DFT results

The (101) facet of Sc3PtNi2 in P4/mmm (thickness t = 12.0 Å) was studied in DFT (PBEsol), where its γ_surf equals 1.90 J m⁻². Within SevenNet-l3i5 (machine-learned potential), the (010) facet of ordered In0.5Ga0.5As0.75Sb0.25 in Cm (thickness t = 4.2 Å) is found to have a γ_surf of 0.33 J m⁻².